Calculated properties

At the r²SCAN+rVV10 level, the band of the wag of NH2 bonded to Hf and Si (mixed with the twist of NH2 bonded to Hf and Si; the higher in wavenumber of 2 such; one mode per cell) at the reacting site before the step N-H* + N-Hf(NH2)3* → (N)2Hf(NH2)2* + NH3 (earlier: HfCl4 binds at N-H and loses Cl as HCl, then NH3 replaces the grafted group's Cl with NH2, releasing HCl (three times)) on β-Si$_{3}$N$_{4}$(0001) with NH$_{2}$ and NH coverages of 6.0 and 6.0 nm⁻² (1.5 nm² per periodic cell) (remark: not checked against measurements) shows an infrared intensity (per cell, field normal to the surface) of 20 km/mol.
At the optB86b-vdW level, a bilayer of PtSSe (Se-Pt-S from the bottom) on H-MoTe2 in AbA BaC stacking (sites lettered from the bottom, anions in capitals, strained to a common lattice) (remark: not checked against measurements) shows a valence band maximum relative to the vacuum above of -5.973 eV and a conduction band minimum relative to the vacuum above of -5.069 eV.
According to r²SCAN + one-dimensional multiphonon theory with HSE06 coupling, a gold dopant on a magnesium site (Au$_{Mg}$) in MgO (space group Fm-3m) (net spin moment: 2 μB for charge +1, 1 μB for charge 0) (remark: the spin is unsure; the carrier changes its orbital on the way; other routes probably dominate; such values missed their lab check badly, and real capture can be far faster) has a direct multiphonon capture cross-section at 300 K (hole capture at charge 0) of 1.3e-21 cm².
At the HISS level, C on Si's site near the interface of nitrided SiO2 on the polar faces of 4H-SiC (3.9 Å into the 4H-SiC from interface 2, the C face, (000-1), of 4H-SiC against nitrided SiO2, at a site bonded to 4 C) (remark: one site in one model; the same calculation in HSE06 missed its lab check) shows a transition level above valence band of 4H-SiC (+1/0) of 0.03 eV.
At the ωB97M-V//ωB97X-D3(BJ) level, the gas-phase protolysis MoOCl3 + (CH3)2NNH2 → MoO(CH3N(CH3)NH)Cl2 + HCl (remark: this method missed its lab check on transition metals' reaction enthalpies) shows a reaction enthalpy at 298 K of -53.4 kJ/mol, a Gibbs energy of reaction at 100 °C and 1 bar of -34.9 kJ/mol, a Gibbs energy of reaction at 200 °C and 1 bar of -30.3 kJ/mol, a Gibbs energy of reaction at 300 °C and 1 bar of -25.9 kJ/mol and a Gibbs energy of reaction at 400 °C and 1 bar of -21.7 kJ/mol.
At the rev-vdW-DF2 level, solid Mn(C5H5)(C3H2F2)(CO)2 (C3H2F2 has SMILES C=C=C(F)F) (crystal of discrete molecules packed in P-1, 2 f.u. in the primitive cell) (remark: this method missed its lab check on differences between like compounds) shows a change in zero-point energy on sublimation of -2.7 kJ/mol.
At the r²SCAN on HSE06 geometries level, Sc on Ga's site next to interstitial N in wurtzite GaN (space group P63mc) (charge 0, spin 1/2, about C1 symmetry, nucleus: Ga with 4 N at 1.93 to 1.96 Å, 4.48 Å from the atom with the most spin) (remark: the isotropic part lacks core polarization; in a test radical the isotropic part was over 25% off the all-electron value) shows an isotropic ⁶⁹Ga hyperfine coupling a of 11.8 MHz and an axial ⁶⁹Ga hyperfine coupling b (A∥ = a + 2b) of 1.79 MHz.
According to LAK on r²SCAN geometries, an O atom (bonded to 1 Ga and 2 Zn at 1.80 to 1.99 Å) in amorphous InGaZnO_x (In/Ga/Zn molar ratio 1/1/2) (quenched structure 8, no defects) (remark: such values missed their lab check; a learned potential made the glass) has a quadrupole coupling C_Q of ¹⁷O of -3.52 MHz.
At the PBEsol level, Ru replacing W at the coincidence heterointerface of the tetragonal polymorph of WSi$_{2}$, (110) face, and the N-terminated (111) face of TiN (interfacial solute density of one atom per 0.71 nm², 4:9 surface cells in coincidence at 0.2°, TiN side strained by 1.2% and 0.4%) (remark: the same calculation in r2SCAN missed its lab check; an idealized interface, with no sites tried inside the TiN; the fracture surfaces are metastable) shows a Rice-Wang change in the work of separation per solute atom (negative if embrittling) (solute on the WSi2 fracture surface) of -0.28 eV.
According to RPBE//rev-vdW-DF2, the reaction Ru(CH2CHCHCH2)(PhEt)* → Ru(CH2CHCHCH)(PhEt)* + H* on Ru(10-15) precovered with 11.8 H per nm² (1.69 nm² cell, PhEt: ethylbenzene) (remark: the barrier may be too low, as DFT didn't follow the whole path) has an energy of the transition state relative to the gas-phase reactant of 0.73 eV.
At the r²SCAN ΔSCF on r²SCAN+rVV10 geometries level, an O atom (bonded to O and Hf of the surface; accepting an H bond from O) of adsorbed atomic O on hydroxylated monoclinic HfO$_{2}$(001) surface (7.6 bridging OH/nm²) (coverage = 0.95/nm2) (remark: not checked against measurements; less sure, as electrons probably drifted into a level that the hole pulls down) shows a core-level O 1s binding-energy shift (relative to O bonded to 2 H in gaseous H2O) of -3.17 eV and a final-state (screening) part of the O 1s shift (relative to O bonded to 2 H in gaseous H2O) of -3.86 eV.
At the r²SCAN with a full core hole level, an O atom (neighbours Ga at 1.79 Å (which has 4 O), Ga at 1.88 Å (4 O), Zn at 1.94 Å (4 O)) in Ga-Zn-O in the amorphous phase (Ga:Zn at. ratio 2:1) (melt-quench model no. 8, without defects, 1 eV smearing, energy calibration from the experimental ZnO peak position) (remark: not checked against measurements; a learned potential made the glass) shows a peak cross-section of the O K-edge absorption (1st of 2 peaks) of 1.43 Mb and a peak cross-section of the O K-edge absorption (2nd of 2 peaks) of 0.40 Mb.
According to r²SCAN+rVV10, a ZrN/Hf$_{0.5}$Zr$_{0.5}$O$_{2}$/ZrN capacitor (polar Pca2_1 (001) film, (110) electrodes, short-circuited) (8 cation planes thick, ordered alloy, rock-salt ZrN strained to fit the film, abrupt single-domain model, polarization counted from cubic fluorite, at the interface that the polarization points toward) (remark: not checked against measurements; the electrode is strained by up to 6.4%; an electrode reconstructed; the film reconstructed here) has an areal density of contacts from the film's Hf to the electrode's N of 5.0 per nm², a shortest length of contacts from the film's Hf to the electrode's N of 2.18 Å, a mean length of contacts from the film's Hf to the electrode's N of 2.21 Å, an areal density of contacts from the film's Zr to the electrode's Zr of 18.9 per nm², a shortest length of contacts from the film's Zr to the electrode's Zr of 2.96 Å and a mean length of contacts from the film's Zr to the electrode's Zr of 3.35 Å.
According to ωB97M-V//r²SCAN+rVV10, the ligand transfer F* + In(CH3)3 → CH3* + InF(CH3)2, which hands CH3 to a top Si atom (originally bonded to 3 O and 1 F) on amorphous SiO$_{2}$ with 4.1×10¹⁴ F atoms/cm² (1.45 nm² slab cell) (remark: r2SCAN+rVV10 missed its lab check on barriers; one patch of a glass that a learned potential made; the surface is metastable, as it has a lower form) has an activation barrier (from the adsorbed state) of 1.37 eV, a transition-state energy (relative to the separated reactants) of 0.66 eV, a reverse barrier (from the adsorbed products) of 1.30 eV and an overall barrier (largest rise from any state to a later one, desorption included) of 1.37 eV.
At the r²SCAN ΔSCF on r²SCAN+rVV10 geometries level, an F atom (bonded to 2 Al of the surface) of reacted CF2 (split into C (on Al and N) and 2 × F (on Al)) on AlN(0001) surface with three F atoms per four surface Al atoms (coverage = 1.00/nm2) (remark: not checked against measurements; the slab has an unscreened polarization field; other products may be lower) shows a core-level F 1s binding-energy shift (relative to F bonded to C in gaseous CF2) of -1.51 eV, an initial-state part of the F 1s shift (relative to F bonded to C in gaseous CF2) of 0.69 eV and a final-state (screening) part of the F 1s shift (relative to F bonded to C in gaseous CF2) of -2.20 eV.
According to PBEsol, an isolated Hf adatom on W(211) has a distance to the nearest W atom (at the easiest hop's saddle) of 2.62 Å, a height above the clean surface's outermost atom (at the easiest hop's saddle) of 1.34 Å, a Bader charge (at the easiest hop's saddle) of 0.78 e and a magnitude of its Hirshfeld spin moment (at the easiest hop's saddle) of 0.00 μB.
At the r²SCAN with HSE06 band edges level, a palladium dopant on a lead site (Pd$_{Pb}$) in TiZrPb$_{2}$O$_{6}$ (space group R3m) (site 3a, first coordination shell 9 × O, average site–O distance 2.77 Å) (remark: a lower state may be missing; less sure for a partly filled d or f shell; a charge may not be stable; the host's gap is unsure) shows a transition level above valence band (0/-1) of 2.40 eV, a transition level below conduction band (0/-1) of 1.48 eV, a transition level above valence band (-1/-2) of 2.56 eV and a transition level below conduction band (-1/-2) of 1.31 eV.
According to LAK on r²SCAN geometries, an In atom (bonded to 5 O; 2.62 Å from the defect) at interstitial H (charge -1; as a hydroxyl; nearest metals Zn at 2.5 Å, In at 2.6 Å, In at 2.6 Å, Ga at 2.6 Å and In at 2.9 Å) in amorphous InGaZnO_x (In/Ga/Zn molar ratio 3/1/1) (remark: such values missed their lab check, which had only other elements; a learned potential made the glass; metals trap two of the electrons, and in HSE06 such forms are almost never as stable as charge +1; includes a lasting rearrangement of the glass) has a quadrupole coupling C_Q of ¹¹⁵In of -344 MHz.
According to TASK, a near-interfacial Ge_i defect in a heterostructure of HfO$_{2}$/SiO$_{2}$ on Si$_{0.75}$Ge$_{0.25}$(001) epitaxially strained to Si (7.0 Å into the Si0.75Ge0.25 from interface 4, the lower (001) face of Si0.75Ge0.25 against SiO2, bonded to 2 Ge + 4 Si at charge +2, bonded to 3 Si at charge -2) (remark: one site in one model; a metastable level in HSE06; the same calculation in HSE06 missed its lab check) has a transition level above valence band of Si0.75Ge0.25 (+2/+1) of 0.38 eV.
At the ωB97M-V/C-PCM//B3LYP-D4 level, H$_{2}$SO$_{5}$(aq) oxidation of the Si–C bond of the SiC or SiCO cluster model SiF$_{3}$–CH$_{2}$SiH$_{3}$ (multi-step oxidation pathway, 3 extra explicit waters, 1 mol L⁻¹ pre-associated etchant) (remark: this method missed its lab check) shows a Gibbs energy of the reactant complex relative to the separated reactants (25 °C) of 27.5 kJ/mol, a Gibbs energy of the intermediate relative to the separated reactants (adduct, 25 °C) of 83.2 kJ/mol and a Gibbs energy of the product complex relative to the separated reactants (25 °C) of -285.8 kJ/mol.
According to r2SCAN, an O atom (neighbours Ga at 1.91 Å (which has 4 O), Ga at 1.96 Å (5 O), In at 2.15 Å (4 O); 5.92 Å from the defect) at an O vacancy holding one H (charge 0; as H on metal; the missing O was bonded to 3 Ga; nearest metals Ga at 1.6 Å, Ga at 2.2 Å, Ga at 2.6 Å, Ga at 2.8 Å and Ga at 3.1 Å) in In-Ga-O in the amorphous phase (In:Ga at. ratio 1:2) (remark: not checked against measurements; a learned potential made the glass; this form is never the stable one in HSE06) has an isotropic ¹⁷O hyperfine coupling of -51.8 MHz, a principal ¹⁷O hyperfine value (smallest in size) of -38.1 MHz, a principal ¹⁷O hyperfine value (middle in size) of -38.5 MHz and a principal ¹⁷O hyperfine value (largest in size) of -78.6 MHz.
According to ωB97X-D3(BJ), the gas-phase conversion of MoH(O)$_{2}$I to MoH$_{2}$(O)$_{2}$ via protonolysis by H$_{2}$ with release of HI has a Mo-I distance (reacting bond in the first reactant) of 2.57 Å, a Mo-I Mayer bond order (reacting bond in the first reactant) of 1.12, a Hirshfeld charge on the Mo in the first reactant of 0.79 e, a H-H distance (reacting bond in the second reactant) of 0.76 Å and a H-H Mayer bond order (reacting bond in the second reactant) of 1.00.
According to LC-ωPBE, an Ga3≡N• dangling bond near the Si$_{3}$N$_{4}$/polar Al$_{0.25}$Ga$_{0.75}$N interfaces (0.9 Å into the Al0.25Ga0.75N from interface 2, the N face, (000-1), of Al0.25Ga0.75N against Si3N4, total charge 0, reaction: N• + H2 → N-H + H) (remark: one path at one site in one model; not checked against measurements) has a reaction energy from separated reactants to separated products of -0.36 eV.
At the r2SCAN level, an As dangling bond (backed by two Ga) with added NH2 near the interface of Al2O3 on As-terminated GaAs(001) (0.7 Å beneath the top (001) surface of GaAs, As-terminated, in contact with Al$_{2}$O$_{3}$, interface 1) (remark: one site in one model; the site was built around H, so may be tight; a lower structure may be missing; the passivant also bonds to other atoms; a nearby site is lower; a lower state of another sort isn't counted; not checked against measurements) shows a binding energy (positive if bound) relative to a free NH2 radical (charge 0 before and after) of 2.77 eV, a binding energy (positive if bound) relative to a free NH2 radical (Fermi level at the VBM of GaAs) of 2.03 eV, a binding energy (positive if bound) relative to a free NH2 radical (Fermi level at mid-gap of GaAs) of 2.46 eV and a binding energy (positive if bound) relative to a free NH2 radical (Fermi level at the CBM of GaAs) of 2.38 eV.
According to r²SCAN-D4/SMD//B3LYP-D4, the breaking by HF$_{2}$⁻ in the presence of NH$_{4}$⁺, in water, of the Si-Si bond of an edge SiF$_{2}$-Si on a ten-atom silicon cage capped with H (a (100)-face cluster model of silicon) (reactants plus 3 explicit H2O, preformed etchant complex conc. 1 M, associative mechanism) (remark: this method missed its lab check) has a Gibbs energy barrier at 25 °C (largest rise from the reactants or any minimum reached first) of 50.4 kJ/mol and a log10 of the Eyring rate per bond in s⁻¹ (25 °C, 1 mol/L of preassociated etchant) of 4.0.
According to HSE06, oxygen vacancy in amorphous In–Sc–O (In:Sc = 5:1) (4 sites averaged, 3 In and 1 Sc around the O site) (remark: a learned potential made the glass; not checked against measurements; the RPA puts such levels lower in energy; leaves out sites that trap nothing; at some sites another trap is over 1 eV lower) has a transition level below conduction band (+2/0) of -0.52 eV.
At the r²SCAN with semicore states level, an In atom (bonded to 5 O at 2.06 to 2.19 Å) in amorphous InGaZnO_x (In/Ga/Zn molar ratio 10/1/1) (quenched structure 7, no defects) (remark: such values missed their lab check, which had only other elements; a learned potential made the glass) shows a quadrupole coupling C_Q of ¹¹⁵In of 201 MHz.
At the HSE06 level, H_ad–Cr_Mo complex, free-standing 2H-phase MoSe$_{2}$ single layer (remark: the same atoms are lower as another defect; a charge is only barely stable; such values missed their lab check) shows a transition level above valence band (+1/0) of 0.09 eV, a transition level below conduction band (+1/0) of 1.89 eV and a transition level relative to the vacuum level (+1/0) of -5.64 eV.
According to TASK on r²SCAN geometries, Si3Ge (P-4m2) with As on 0.521% of the Si sites (1.9×10²⁰ cm⁻³) (ordered alloy, periodic array of neutral dopants, site beside 2 Si and 2 Ge, at the undoped r2SCAN lattice, site symmetry mm2, no spin-orbit coupling) (remark: not checked against measurements; another form is close in energy, and other methods may prefer it) has a Fermi level above the conduction band edge (undoped host with as many electrons in rigid bands) of 0.267 eV and a density of states at the Fermi level (undoped host with as many electrons in rigid bands) of 1.8e+21 per eV per cm³.
According to HSE06-D3(BJ)//r²SCAN+rVV10, the etch step *AsH + HBr(g) → Br (on 1 Ga) + *AsH-H (HBr splitting its H-Br bond; once the site has reacted with 1 HBr) on adsorbate-free GaAs(110) (A$_{cell}$ = 1.35 nm²) (remark: not checked against measurements) has a reaction energy (from the separated reactants to the product) of -0.68 eV.
According to r²SCAN with semicore states, an O atom (bonded to 1 In and 2 Ga at 1.82 to 2.20 Å) in In-Ga-O in the amorphous phase (In:Ga at. ratio 2:1) (quenched structure 7, no defects) (remark: such values missed their lab check; a learned potential made the glass) has a quadrupole coupling C_Q of ¹⁷O of 4.84 MHz.
At the r²SCAN with half a core hole level, an O atom (neighbours Zn at 1.96 Å (which has 4 O), Zn at 2.01 Å (4 O), Zn at 2.04 Å (4 O), In at 2.17 Å (3 O); 2.91 Å from the defect) at an O vacancy (charge 0; the missing O was bonded to 2 In and 2 Zn; nearest metals In at 1.7 Å, Zn at 1.9 Å, Zn at 2.1 Å, In at 2.9 Å and Zn at 3.2 Å) in In-Zn-O in the amorphous phase (In:Zn at. ratio 1:5) (1 eV broadening applied, energy calibrant: measured ZnO peak) (remark: not checked against measurements; a learned potential made the glass; it may ionize in a larger cell) shows a peak cross-section of the O K-edge absorption (1st of 2 peaks) of 1.43 Mb and a peak cross-section of the O K-edge absorption (2nd of 2 peaks) of 0.50 Mb.